When Pr2Zn6Ge3 (space group P-62m, #189) is calculated with DFT (PBE), the E_form is -0.42 eV atom⁻¹.

When RbCrCl3 (space group I4/mcm, #140) is calculated with r²SCAN+U, the largest atom-resolved magnetic moment is 3.48 μB, the magnetization is 0.37 T and the energy of the lowest non-ferromagnetic order relative to the ferromagnetic state is 6 meV per magnetic atom.

We ran r2SCAN meta-GGA on Sc2Rh5CuB2 (space group P4/mmm, #123) and found that its magnetization M is 0.00 μB/atom.

When CaAl2Si2-type BaMg2As2 (space group P-3m1) is calculated with HSE06 hybrid DFT, the calculated VBM–CBM gap is 1.67 eV.

When Na2Mn3F8 (space group R-3m) is calculated with DFT (PBE), the E_form is -2.44 eV atom⁻¹.

We ran r2SCAN meta-GGA on NaPt2Zn3 (space group P6/mmm) and found that its E_form is -0.47 eV atom⁻¹.

When CaCoF4 (space group P2/c, #13) is calculated with r²SCAN+U, the largest atom-resolved magnetic moment is 2.61 μB, the magnetization is 0.00 T and the energy of the lowest non-ferromagnetic order relative to the ferromagnetic state is -4 meV per magnetic atom.

We ran r²SCAN+rVV10 on BaMn2Sn2 (space group I4/mmm, #139) and found that its E_form is -0.45 eV atom⁻¹.